Computed values

| crystal | system | theory | remark | shortest bond length Zn-O [Å] | longest bond length Zn-O [Å] |
|---|---|---|---|---|---|
| hydroxylated wurtzite ZnO(0001), with 5.6 bridging OH per nm² | surface Zn atom (bonded to 4 O; 1.3 Å below the adsorbate-free surface's top heavy atom) beside the adsorbed product of the step OH* + N2H4 → NHNH2* + H2O, coverage 0.92 per nm² | r²SCAN+rVV10 | the slab has an unscreened polarization field; the product may have lower forms | 1.96 | 2.10 |